Relaxed structures from a DFT study of a free-standing (0001) film of 7 cation layers cut from wurtzite (P63mc) ZnO; 2×2 cell, with 2 × (OH⁻ added on the positive face and H⁺ added on the negative face), doped with 1 Mg for Zn per 36 Å² cell

They can include metastable forms, forms that only their symmetry keeps from distorting, and reference structures, such as a clean host or a free molecule. Many lattices were held, and may come from another functional. Learned potentials proposed many of the starting structures, and made any amorphous part.

A film (4 H, 1 Mg, 30 O and 27 Zn atoms), relaxed in r2SCAN+rVV10:
62
Lattice="6.4613 0 0 3.2307 5.5957 0 0 0 33.5" pbc="T T F"
H 6.493 1.891 7.023
H 4.877 4.685 7.024
O 3.256 1.886 7.969
O 6.476 1.88 7.987
O 4.86 4.677 7.988
O 8.102 4.683 7.972
Zn 4.753 0.885 8.573
Zn 1.733 1.007 8.64
Zn 3.138 3.682 8.576
Zn 6.579 3.804 8.644
O 1.605 0.931 10.576
O 4.852 0.941 10.569
O 3.237 3.738 10.573
O 6.451 3.728 10.58
Zn 3.242 1.875 11.213
Zn 6.449 1.861 11.234
Zn 4.834 4.661 11.233
Zn 8.088 4.676 11.211
O 3.23 1.866 13.181
O 6.462 1.867 13.194
O 4.847 4.67 13.193
O 8.076 4.669 13.18
Zn 1.618 0.939 13.839
Zn 4.844 0.936 13.835
Zn 3.228 3.731 13.821
Zn 6.465 3.735 13.825
O 1.616 0.941 15.805
O 4.846 0.94 15.802
O 3.231 3.734 15.783
O 6.462 3.734 15.786
Zn 3.231 1.878 16.447
Zn 6.461 1.878 16.447
Zn 4.846 4.661 16.426
Zn 8.077 4.662 16.428
O 3.232 1.892 18.415
O 6.462 1.894 18.416
O 4.847 4.658 18.386
O 8.077 4.658 18.387
Zn 1.616 0.923 19.01
Zn 4.847 0.923 19.012
Zn 3.232 3.766 19.076
Zn 6.462 3.767 19.08
O 1.615 0.886 20.969
O 4.848 0.886 20.97
O 3.232 3.781 21.042
O 6.462 3.784 21.051
Zn 3.231 1.867 21.506
Zn 6.462 1.869 21.503
Zn 4.843 4.668 21.789
Zn 8.082 4.668 21.789
O 6.463 1.846 23.436
O 3.232 1.856 23.431
O 4.828 4.686 23.801
O 8.099 4.686 23.801
Zn 1.623 1.014 24.102
Zn 4.841 1.014 24.102
Zn 6.463 3.588 24.368
Mg 3.233 3.525 24.481
O 1.642 2.599 25.542
O 4.823 2.598 25.542
H 1.553 2.406 26.477
H 4.912 2.406 26.477

A film (4 H, 1 Mg, 30 O and 27 Zn atoms), relaxed in r2SCAN+rVV10:
62
Lattice="6.4613 0 0 3.2307 5.5957 0 0 0 33.5" pbc="T T F"
H 6.496 1.886 7.001
H 4.881 4.68 7.003
O 3.258 1.881 7.949
O 6.478 1.875 7.965
O 4.863 4.672 7.967
O 8.104 4.678 7.953
Zn 4.756 0.881 8.551
Zn 1.736 1.002 8.62
Zn 3.141 3.678 8.554
Zn 6.581 3.798 8.623
O 4.854 0.938 10.548
O 1.605 0.927 10.556
O 3.239 3.734 10.551
O 6.451 3.724 10.56
Zn 3.243 1.871 11.189
Zn 6.45 1.857 11.216
Zn 4.835 4.658 11.215
Zn 8.089 4.672 11.187
O 3.23 1.864 13.158
O 6.462 1.865 13.175
O 4.847 4.67 13.173
O 8.076 4.669 13.156
Zn 1.619 0.939 13.821
Zn 4.842 0.934 13.816
Zn 3.227 3.73 13.797
Zn 6.465 3.734 13.802
O 1.615 0.941 15.786
O 4.845 0.94 15.783
O 3.229 3.732 15.76
O 6.461 3.733 15.764
Zn 3.231 1.879 16.43
Zn 6.46 1.877 16.428
Zn 4.844 4.661 16.402
Zn 8.076 4.661 16.406
O 3.231 1.888 18.397
O 6.46 1.887 18.396
O 4.845 4.653 18.363
O 8.077 4.653 18.366
Zn 1.615 0.918 18.992
Zn 4.846 0.918 18.993
Zn 3.232 3.762 19.057
Zn 6.46 3.761 19.055
O 1.615 0.884 20.948
O 4.845 0.883 20.951
O 3.232 3.779 21.027
O 6.458 3.779 21.026
Zn 3.231 1.866 21.49
Zn 6.46 1.866 21.489
Zn 4.846 4.669 21.772
Zn 8.076 4.664 21.759
O 3.218 1.834 23.417
O 6.472 1.834 23.416
O 4.845 4.72 23.779
O 8.076 4.688 23.777
Zn 4.845 1.026 24.079
Mg 1.614 1.063 24.159
Zn 3.245 3.575 24.357
Zn 6.445 3.575 24.357
O 1.615 2.551 25.541
O 4.846 2.595 25.502
H 4.845 2.46 26.454
H 1.614 2.574 26.499

A film (4 H, 1 Mg, 30 O and 27 Zn atoms), relaxed in r2SCAN+rVV10:
62
Lattice="6.4613 0 0 3.2307 5.5957 0 0 0 33.5" pbc="T T F"
H 6.485 1.881 7.013
H 4.867 4.675 7.014
O 3.243 1.874 7.959
O 6.464 1.868 7.977
O 4.849 4.665 7.977
O 8.089 4.67 7.961
Zn 4.741 0.873 8.56
Zn 1.721 0.994 8.632
Zn 3.127 3.671 8.565
Zn 6.566 3.792 8.635
O 1.598 0.922 10.569
O 4.845 0.933 10.557
O 3.231 3.731 10.562
O 6.442 3.721 10.572
Zn 3.236 1.867 11.201
Zn 6.441 1.853 11.225
Zn 4.826 4.653 11.232
Zn 8.081 4.668 11.2
O 3.227 1.861 13.171
O 6.458 1.862 13.185
O 4.843 4.665 13.193
O 8.072 4.665 13.169
Zn 1.615 0.94 13.833
Zn 4.84 0.931 13.83
Zn 3.218 3.723 13.818
Zn 6.467 3.727 13.821
O 1.613 0.923 15.8
O 4.843 0.934 15.798
O 3.236 3.733 15.78
O 6.449 3.734 15.783
Zn 3.221 1.876 16.437
Zn 6.467 1.876 16.435
Zn 8.074 4.647 16.42
Mg 4.842 4.656 16.413
O 3.226 1.884 18.409
O 6.46 1.884 18.408
O 4.842 4.648 18.364
O 8.074 4.646 18.383
Zn 1.612 0.908 19.01
Zn 4.843 0.914 19.003
Zn 3.234 3.759 19.077
Zn 6.452 3.759 19.076
O 1.614 0.881 20.968
O 4.845 0.881 20.963
O 3.23 3.775 21.047
O 6.458 3.775 21.046
Zn 3.23 1.861 21.509
Zn 6.46 1.862 21.509
Zn 4.844 4.664 21.786
Zn 8.075 4.665 21.781
O 3.23 1.833 23.438
O 6.461 1.833 23.438
O 4.845 4.686 23.799
O 8.076 4.685 23.796
Zn 1.615 1.011 24.136
Zn 4.845 1.01 24.137
Zn 3.23 3.563 24.405
Zn 6.461 3.563 24.405
O 1.615 2.579 25.535
O 4.845 2.577 25.535
H 1.614 2.448 26.487
H 4.845 2.445 26.487

A film (4 H, 1 Mg, 30 O and 27 Zn atoms), relaxed in r2SCAN+rVV10:
62
Lattice="6.4613 0 0 3.2307 5.5957 0 0 0 33.5" pbc="T T F"
H 6.613 1.959 7.017
H 4.888 4.691 7.033
O 3.277 1.873 7.985
O 6.5 1.893 7.971
O 4.858 4.675 7.996
O 8.101 4.708 7.989
Mg 4.83 0.93 8.548
Zn 3.117 3.671 8.556
Zn 1.76 1.005 8.654
Zn 6.591 3.827 8.657
O 4.872 0.954 10.53
O 1.613 0.934 10.586
O 3.241 3.741 10.565
O 6.457 3.734 10.589
Zn 3.264 1.877 11.201
Zn 6.457 1.865 11.242
Zn 4.833 4.661 11.232
Zn 8.1 4.695 11.199
O 3.238 1.868 13.171
O 6.466 1.87 13.197
O 4.85 4.673 13.192
O 8.081 4.677 13.17
Zn 1.626 0.942 13.833
Zn 4.847 0.939 13.836
Zn 3.229 3.734 13.815
Zn 6.471 3.742 13.82
O 1.618 0.942 15.8
O 4.847 0.941 15.801
O 3.231 3.734 15.778
O 6.464 3.737 15.782
Zn 3.232 1.88 16.446
Zn 6.463 1.879 16.441
Zn 4.847 4.663 16.422
Zn 8.079 4.663 16.427
O 3.232 1.891 18.413
O 6.462 1.891 18.411
O 4.847 4.656 18.382
O 8.079 4.656 18.386
Zn 1.616 0.922 19.008
Zn 4.847 0.922 19.01
Zn 3.233 3.764 19.076
Zn 6.463 3.764 19.075
O 1.615 0.884 20.966
O 4.846 0.884 20.967
O 3.231 3.778 21.046
O 6.461 3.778 21.045
Zn 3.23 1.865 21.506
Zn 6.461 1.865 21.506
Zn 4.846 4.667 21.783
Zn 8.076 4.667 21.783
O 3.23 1.836 23.435
O 6.461 1.837 23.435
O 4.846 4.689 23.796
O 8.076 4.689 23.795
Zn 1.615 1.014 24.133
Zn 4.846 1.014 24.132
Zn 3.23 3.566 24.401
Zn 6.461 3.566 24.402
O 1.615 2.582 25.532
O 4.846 2.582 25.532
H 1.616 2.451 26.483
H 4.847 2.451 26.483

A film (4 H, 1 Mg, 30 O and 27 Zn atoms), relaxed in r2SCAN+rVV10:
62
Lattice="6.4613 0 0 3.2307 5.5957 0 0 0 33.5" pbc="T T F"
H 6.391 1.932 7.012
H 4.86 4.578 7.013
O 3.222 1.867 8.006
O 6.464 1.885 7.971
O 4.859 4.666 7.972
O 8.108 4.687 7.989
Zn 4.729 0.892 8.589
Mg 1.664 0.968 8.594
Zn 3.132 3.658 8.592
Zn 6.58 3.806 8.655
O 1.597 0.928 10.537
O 4.854 0.943 10.582
O 3.238 3.74 10.585
O 6.45 3.729 10.587
Zn 3.225 1.866 11.202
Zn 6.458 1.857 11.241
Zn 4.832 4.674 11.24
Zn 8.089 4.677 11.218
O 3.223 1.863 13.175
O 6.462 1.865 13.198
O 4.844 4.671 13.197
O 8.073 4.668 13.185
Zn 1.617 0.938 13.847
Zn 4.838 0.937 13.833
Zn 3.225 3.727 13.82
Zn 6.462 3.734 13.828
O 1.614 0.938 15.811
O 4.842 0.939 15.801
O 3.227 3.73 15.784
O 6.459 3.731 15.789
Zn 6.457 1.875 16.45
Zn 4.842 4.658 16.429
Zn 8.075 4.66 16.428
Zn 3.23 1.876 16.453
O 3.227 1.887 18.42
O 6.457 1.886 18.418
O 4.841 4.652 18.389
O 8.072 4.652 18.388
Zn 1.611 0.917 19.015
Zn 4.843 0.917 19.017
Zn 3.225 3.76 19.08
Zn 6.456 3.76 19.079
O 1.613 0.881 20.972
O 4.843 0.881 20.974
O 6.459 3.776 21.049
O 3.228 3.776 21.05
Zn 3.228 1.863 21.511
Zn 6.459 1.863 21.511
Zn 4.843 4.664 21.788
Zn 8.074 4.664 21.789
O 3.227 1.834 23.44
O 6.458 1.834 23.44
O 4.843 4.686 23.801
O 8.074 4.686 23.801
Zn 1.612 1.011 24.137
Zn 4.843 1.012 24.137
Zn 3.228 3.563 24.407
Zn 6.459 3.563 24.408
O 1.612 2.578 25.537
O 4.842 2.579 25.537
H 1.61 2.446 26.488
H 4.841 2.446 26.488
